* wolframite-type zinc tungsten oxide, (0 0 1) facet, film thickness 5.0 Å: PW91 (remark: doubtful: it includes the strain energy of another functional's geometry) surface energy σ 0.63 J/m^2
* YNbO4 [P2/c], (001) surface, 7.9 Å film: DFT (PBE) (remark: doubtful: it includes the strain energy of another functional's geometry) surface energy σ 0.74 J/m^2